| compound | space group | case | theory | result |
|---|---|---|---|---|
| Al₂Co₃V | P4/mmm | -1.2% uniaxial strain along [001] | LDA (VWN) | density of states within about 0.2 eV of the Fermi level 1.008 states/eV per atom; spin polarisation near the Fermi level 35.82 %; largest spin moment on one atom 0.489 μB |
| Mo₂VS₃Se₃ | P3m1 | - | optB88-vdW | spin polarisation near the Fermi level -9.66 % |